Computed values

PBEsol ΔSCF on r²SCAN+rVV10 geometries gives an O atom (in C2H3O2; bonded to C, and to Ti of the surface) of the adsorbed product of the step OH* + AcOH → OAc* + H2O on OH-terminated anatase TiO2(001) (4.7 terminal OH nm⁻²) (adsorption density 0.78 nm⁻²) (remark: not checked against measurements; the real surface's full reconstruction is left out; the product may have lower forms) a ΔBE(O 1s) vs. O bonded to C in AcOH(g) of -0.85 eV.

HSE06 ΔSCF on r²SCAN geometries predicts that a metal with a share of the trapped electrons at an O vacancy (charge 0) in amorphous In-Zn mixed oxide with a molar In-to-Zn ratio of 1:1 (remark: not checked against measurements; a learned potential made the glass; some sites may ionize in a larger cell; some sites aren't minima in HSE06; some sites include a lasting rearrangement of the glass) has an In 3d ⟨ΔEb⟩ over 26 In sites (zero at the mean In binding energy of the film without defects) of -0.26 eV, a min. ΔBE(In 3d) (26 In sites, vs. mean In BE of the defect-free film) of -0.78 eV, a highest In 3d core-level shift among 26 In sites, relative to the mean In 3d binding energy of the defect-free film of 0.19 eV, a dispersion (1 s.d.) of indium 3d core-level shifts among the 26 such sites occupied by indium of 0.26 eV, a mean In 3d core-level binding-energy shift over the 10 sites bonded to 3 O (relative to the In mean in the defect-free film) of -0.22 eV and a mean In 3d core-level binding-energy shift over the 10 sites bonded to 4 O (relative to the In mean in the defect-free film) of -0.24 eV.

HSE06 hybrid DFT gives a Cl_As center in gallium arsenide (total spin moment of 1 μB in the +1 charge state and 0 μB in the 0 charge state) (remark: one charge is never the lowest (negative U); one vibration describes it poorly; such values missed their lab check) an effective phonon frequency ħΩ for charge state +1 in the +1/0 configuration coordinate diagram of 11 meV, a Huang–Rhys factor for lattice relaxation after the charge-state change +1 → 0, evaluated in charge state 0 of 43 and an effective phonon frequency ħΩ for charge state 0 in the +1/0 configuration coordinate diagram of 16 meV.

r²SCAN molecular dynamics predicts that one impact of a neutral 25 eV He atom on Cl-terminated Si(100)-(2×1) (one Cl per dimer atom) (polar angle 0°, aim 0.1 Å from highest Si, trajectory clearing Cl at 1.9 Å above the top by 0.75 Å and Si at the top by 0.10 Å, T_slab = 0 K, depth origin at the host's highest atom, positive downward) (remark: one trajectory, not a mean) has an Ek(projectile) at t = 13.4 fs of 16.99 eV, an Ek(projectile) at t = 15.9 fs of 9.66 eV, an Ek(projectile) at t = 26.3 fs of 10.38 eV, an Ek(projectile) at t = 29.4 fs of 0.61 eV, an Ek(projectile) at t = 38.7 fs of 9.30 eV and an Ek(projectile) at t = 49.1 fs of 7.42 eV.

RPBE on r²SCAN geometries predicts that solute Rh atoms in dinickel silicide (Pnma) (chemical-potential range limited by precipitation of the pure elements or by vacancies forming spontaneously, without other compounds as competing phases) (remark: not checked against measurements) has an equilibrium interstitial diffusion activation energy Q in the Ni-rich limit, measured from its lowest-energy site of 4.15 eV and an equilibrium interstitial diffusion activation energy Q in the Si-rich limit, measured from its lowest-energy site of 4.92 eV.

r2SCAN meta-GGA predicts that the (W_Hf–Y_Hf) defect complex in m-hafnium oxide (q = +1) has a mean Bader charge per atom for 2 Hf atoms lying 4.5 Å from the defect center of 2.65 e.

rev-vdW-DF2 predicts that the reaction cyclo[C(CH2CH3)CH2CH2CH2CH]* → cyclo[C(CH2CH3)CH2CH2CHCH]* + H* on Co/Si-terminated CoSi2(110) has a stretched C-H bond length in the TS geometry (bond breaking) of 1.56 Å, a magnitude of the imaginary vibrational wavenumber at the saddle point, slab kept rigid of 759 cm⁻¹, a Bader charge on the adsorbate in the transition state (net) of -0.73 e and a zero-point vibrational energy correction to the forward reaction barrier of -0.16 eV.

r2SCAN meta-GGA predicts that the (Ti_Zr–O_i) defect complex in monoclinic zirconia (P2_1/c) (q = 0) has a net atomic charge from Bader analysis for one O atom 3.4 Å from the center of the defect of -1.31 e, a net atomic charge from Bader analysis for one O atom 3.5 Å from the center of the defect of -1.36 e and a net atomic charge from Bader analysis for one O atom 3.8 Å from the center of the defect of -1.29 e.